[PET-OMAD-S (machine-learned potential)] MgV2Ga4 (space group I4/mmm): incompressibility = 112 GPa
[SevenNet-l3i5 (machine-learned potential)] FeCo3 (space group R-3m): enthalpy of formation = 0.14 eV/atom